{"compound": "Hg₂Ge₂AsP₃", "space_group": "C2", "system": "O_P center, site 4c at 0.25 0.24 0.28", "method": "HSE06", "transition level above valence band (+1/0) [eV]": 0.49, "transition level below conduction band (+1/0) [eV]": 0.00}
{"compound": "ZnGa2O4", "space_group": "Imma", "system": "Zn migration by the interstitial mechanism, charge: 2, path: the easiest", "method": "r²SCAN on a learned potential's paths", "migration barrier [eV]": 0.10}
{"compound": "calcium peroxide (CaO₂)", "space_group": "C2/c", "system": "(110) face, outermost layer CaO, subsurface 2 O", "method": "r²SCAN", "work function [eV]": 4.7}
{"compound": "Na2CaP2S6·8H2O", "space_group": "C2/c", "system": "H vacancy, site 8f at 0.14 0.5 0.8", "method": "DD-RSH-CAM", "transition level above valence band (+1/-1) [eV]": 2.57, "transition level below conduction band (+1/-1) [eV]": 3.44}
{"compound": "BaTi2O5", "space_group": "Pnma", "system": "N on O's site, site 4c at 0.33 0.25 0.07, in the growth that favours it most", "method": "r²SCAN with HSE06 band edges", "remark": "further charges may be stable", "formation energy with Fermi level at valence band top (charge +3) [eV]": -2.66, "formation energy with Fermi level at valence band top (charge +2) [eV]": -0.95, "formation energy with Fermi level at valence band top (charge +1) [eV]": 0.55, "formation energy with Fermi level at valence band top (charge 0) [eV]": 2.36, "formation energy with Fermi level at valence band top (charge -1) [eV]": 4.36}
{"compound": "Nb₃Al₂N(111)", "space_group": "P4₁32", "system": "outermost layer Nb (out of Nb₃N), subsurface Al", "method": "r²SCAN", "work function [eV]": 4.1}
{"compound": "HgIn₂Te₂(001)", "space_group": "P2₁/m", "system": "outermost layer Te, subsurface In", "method": "r²SCAN+rVV10", "outer atoms move out from slab middle (Te) [Å]": 0.07}
{"compound": "Y2FeCoSi2", "space_group": "P-4m2", "system": "(103) surface, ending in Si over Y, Fe (out of YFe) and Si", "method": "r²SCAN", "work function [eV]": 3.3}
{"compound": "zinc pyroarsenate (Zn₂As₂O₇)", "space_group": "C2/c", "system": "Cl_O center, site 8f at 0.05 0.35 0.44, in the growth that favours it most", "method": "r²SCAN with HSE06 band edges", "formation energy with Fermi level in mid gap [eV]": 1.15}
{"compound": "alpha-ZnP2O6", "space_group": "C2/c", "system": "F on O's site, site 8f at 0.15 0.26 0.19", "method": "DD-RSH-CAM", "transition level above valence band (+1/-1) [eV]": 6.96, "transition level below conduction band (+1/-1) [eV]": 2.81}
{"compound": "La₄Mg₇Ge₆", "space_group": "C2/m", "system": "neutral Va_Ge center, site 4i at 0.35 0 0.47, Ge-rich", "method": "r²SCAN", "formation energy [eV]": 2.6}
{"compound": "monoclinic hafnium oxide", "system": "nearest-neighbor S_O–Fᵢ pair", "method": "HSE06", "remark": "S_O–F_i(+3) can rearrange into a lower defect; S_O–F_i can rearrange into a lower defect; the host may rearrange around S_O–F_i(+3)", "net spin moment (charge +3) [μB]": 0}